DFT results

r²SCAN+U predicts that V$_3$MgO$_8$ in P2$_1$/c has a V/N of 12.4 Å³ per atom.

r²SCAN+U+rVV10 predicts that α-vanadium pentoxide in Pmmn has an incompressibility of 79 GPa. In the lab, it shows a bulk modulus of 50 GPa.

DFT-r2SCAN gives Nb$_2$O$_5$ (niobium pentoxide) in P4$_1$2$_1$2 an incompressibility of 174 GPa.

r²SCAN+rVV10 gives SiHSeF in Pm a shear modulus G of 10 GPa and a Young's modulus of elasticity of 25 GPa.

DFT-r2SCAN predicts that Ga2Ti3O8 in R-3m (remark: the magnetic order is undecided) has a largest local moment of 0.23 Bohr magnetons, a μ$_{0M}$ of 0.07 T, an abs(P(E$_F$)) of 99 % and an E(lowest non-FM order) − E(FM) of 1 meV per magnetic atom.

r²SCAN, for its lowest face gives Sc6GaN6 in P4/nmm a surface formation energy per unit area of 0.26 J m-2 and a WF of 4.30 eV.

DFT-r2SCAN predicts that WTaB$_2$ in Pmmn has a shear modulus G of 218 GPa and a Young's modulus of elasticity of 536 GPa.

DFT-r2SCAN predicts that VMnFeSi in F-43m has a formation energy per atom of -0.41 eV/atom.

DFT-r2SCAN gives Al$_2$Hf (114) in I4$_1$/amd a surface formation energy of 1.83 J m-2.

r²SCAN+rVV10 predicts that Cd$_2$Hg$_2$TeSe$_3$ in C2 (temperature: 300) has a κ$_L$ along c at 300 K (r2SCAN-BTE) of 0.43 W m-1 K-1.

PET-MAD predicts that In$_8$NiTe$_6$ (100) in Fm$\bar{3}$m has an E$_{ads}$(CO$_2$, molecular) (MLIP energies and geometries) of -0.37 eV.

the study of doping limits (r²SCAN, against HSE06's band edges) predicts that Cu$_2$GeSeS$_2$ in Imm2 has an upper limit of the Fermi level under n-type doping, measured down from the CBM of -0.11 eV and a p-type doping limit above the VBM of -1.01 eV.